With r2SCAN meta-GGA, we obtain for LaY2HfN4 in P2/m a unscreened plasma energy of free electrons of 4.57 eV, a least unscreened plasma energy over polarisations of 4.39 eV, a lowest plasmon of 1.64 eV, an interband onset of 0.72 eV, a width of clear window above plasmon of 0.44 eV and a sunlight absorbed by an opaque piece of 56 %.
Calculations on Sr2RhPt3Ga4 in P-4m2, tetragonal with r2SCAN meta-GGA yield a unscreened plasma energy of free electrons of 4.08 eV, a least unscreened plasma energy over polarisations of 3.31 eV, a lowest plasmon of 12.93 eV, a plasmonic quality −ε1/ε2 at 633 nm of 0.43, a sunlight absorbed by an opaque piece of 36 % and a daylight through a 10 nm film of 29 %.
With r2SCAN meta-GGA, we obtain for Zr6O in P-31c a unscreened plasma energy of free electrons of 1.88 eV, a least unscreened plasma energy over polarisations of 1.65 eV, a lowest plasmon of 9.75 eV, a sunlight absorbed by an opaque piece of 41 %, a daylight through a 10 nm film of 18 % and a width of hyperbolic range of 0.00 eV.
Calculations on La4Y3MgTe8 in R-3m with r2SCAN+rVV10 yield a unscreened plasma energy of free electrons of 3.70 eV, a least unscreened plasma energy over polarisations of 3.60 eV, a lowest plasmon of 15.06 eV, a sunlight absorbed by an opaque piece of 54 %, a daylight through a 10 nm film of 73 % and a width of hyperbolic range of 0.00 eV.
With r2SCAN meta-GGA, we obtain for WAlGe in I4mm a unscreened plasma energy of free electrons of 3.74 eV, a least unscreened plasma energy over polarisations of 2.78 eV, a lowest plasmon of 20.26 eV, an interband onset of 0.49 eV, a sunlight absorbed by an opaque piece of 53 % and a daylight through a 10 nm film of 35 %.
With r2SCAN meta-GGA, we obtain for HfTiMoZn in P4mm, tetragonal a unscreened plasma energy of free electrons of 4.49 eV, a least unscreened plasma energy over polarisations of 3.70 eV, a lowest plasmon of 18.09 eV, a sunlight absorbed by an opaque piece of 44 %, a daylight through a 10 nm film of 25 % and a width of hyperbolic range of 0.00 eV.
Calculations on Ni2IrPdAl4 in R-3m, rhombohedral with r2SCAN meta-GGA yield a unscreened plasma energy of free electrons of 5.26 eV, a least unscreened plasma energy over polarisations of 4.78 eV, a lowest plasmon of 19.78 eV, a plasmonic quality −ε1/ε2 at 633 nm of 0.69, a sunlight absorbed by an opaque piece of 37 % and a daylight through a 10 nm film of 49 %.
Calculations on CaCu4Au8 in I4/mmm with r2SCAN meta-GGA yield a unscreened plasma energy of free electrons of 5.45 eV, a least unscreened plasma energy over polarisations of 4.84 eV, a plasmonic quality −ε1/ε2 at 633 nm of 1.3, a sunlight absorbed by an opaque piece of 27 %, a daylight through a 10 nm film of 39 % and a width of hyperbolic range of 0.00 eV.
Calculations on PdPt2Ge4 in C2/m, monoclinic with r2SCAN meta-GGA yield a unscreened plasma energy of free electrons of 4.77 eV, a least unscreened plasma energy over polarisations of 3.56 eV, a lowest plasmon of 18.82 eV, a plasmonic quality −ε1/ε2 at 633 nm of 0.06, a sunlight absorbed by an opaque piece of 40 % and a daylight through a 10 nm film of 22 %.
With r2SCAN meta-GGA, we obtain for Pd8As2S in C2/m, monoclinic a unscreened plasma energy of free electrons of 3.58 eV, a least unscreened plasma energy over polarisations of 2.72 eV, a lowest plasmon of 16.04 eV, a plasmonic quality −ε1/ε2 at 633 nm of 0.01, a sunlight absorbed by an opaque piece of 43 % and a daylight through a 10 nm film of 28 %.
With r2SCAN meta-GGA, we obtain for Ba2CaSn6 in P-3m1, trigonal a unscreened plasma energy of free electrons of 3.91 eV, a least unscreened plasma energy over polarisations of 2.02 eV, a lowest plasmon of 11.05 eV, a sunlight absorbed by an opaque piece of 41 %, a daylight through a 10 nm film of 23 % and a width of hyperbolic range of 0.19 eV.
Calculations on RbMg4Tl5 in P4/mmm, tetragonal with r2SCAN meta-GGA yield a unscreened plasma energy of free electrons of 6.12 eV, a least unscreened plasma energy over polarisations of 2.33 eV, a lowest plasmon of 9.69 eV, a plasmonic quality −ε1/ε2 at 633 nm of 2.3, a sunlight absorbed by an opaque piece of 19 % and a daylight through a 10 nm film of 35 %.